PtZrS₃Te (P3m1, no. 156) | HISS | calculated largest energy gap near the Fermi level: 0.795 eV | calculated gap between the highest occupied and lowest unoccupied levels: 0.795 eV
In₃Sc₄N₇ (Immm, no. 71), germanium substituting for indium (site 2 of 2), 1 in every 6 substituted | PBEsol | calculated largest energy gap near the Fermi level: 1.370 eV | calculated gap between the highest occupied and lowest unoccupied levels: 0.000 eV
ScYNa₂Se₄ (P2/m, no. 10), sulfur substituting for selenium (next to 3 Na, 2 Sc and 1 Y), 6.25% S substitution | HSE06 | calculated largest energy gap near the Fermi level: 2.425 eV | calculated gap between the highest occupied and lowest unoccupied levels: 2.425 eV
ScOF (scandium oxyfluoride) (Fddd, no. 70) | LDA | calculated largest energy gap near the Fermi level: 4.620 eV | calculated gap between the highest occupied and lowest unoccupied levels: 4.620 eV
In2GaAlSb4 (P-4m2), B substituting for Ga, 1 in 4 | HSEsol | calculated largest energy gap near the Fermi level: 0.513 eV | calculated gap between the highest occupied and lowest unoccupied levels: 0.513 eV
α-MnMoO4 (C2/m) | HSE06 (remark: not the ground state) | calculated largest energy gap near the Fermi level: 3.077 eV | calculated gap between the highest occupied and lowest unoccupied levels: 3.077 eV | largest on-site spin moment: 4.556 μB
pyrochlore calcium pyrotantalate, nickel substituting for calcium, 1 in every 8 substituted | PBEsol+U (remark: doubtful) | calculated largest energy gap near the Fermi level: 2.289 eV
LaBiO3 (R-3) | GW (G₀W₀@r2SCAN) | calculated largest energy gap near the Fermi level: 4.057 eV | calculated gap between the highest occupied and lowest unoccupied levels: 4.057 eV
La₂CaO₄ (Fd3̄m, no. 227) | HISS | calculated largest energy gap near the Fermi level: 5.943 eV | calculated gap between the highest occupied and lowest unoccupied levels: 5.943 eV
AgSbO₃ (silver antimonate) (C2/m, no. 12), neutral oxygen monovacancy (site 2 of 2), periodic cell with 30 atoms | SCAN+rVV10 | calculated largest energy gap near the Fermi level: 1.064 eV | calculated gap between the highest occupied and lowest unoccupied levels: 1.064 eV [observed: undoped AgSbO3 (phase not stated): band gap 2.3 eV]
SrGeN2 (P21/c), neutral Li interstitial, 32-atom cell | HSE06 | calculated largest energy gap near the Fermi level: 1.655 eV | calculated gap between the highest occupied and lowest unoccupied levels: 1.167 eV | net spin magnetization integrated over the cell: 1 μB | largest on-site spin moment: 0.202 μB
Rb2K2RhO4 (C2/m), Cr substituting for Rh, 1 in 4 | HSE06 (remark: doubtful) | calculated largest energy gap near the Fermi level: 1.195 eV